Simulation summary

## tetragonal GeV2O6 [P42/mnm]
r2SCAN+U results
size of the bipolar splitting: 0.00 eV

## gillardite (Cu3Ni(OH)6Cl2)
r2SCAN+U+rVV10 results
size of the bipolar splitting: 0.00 eV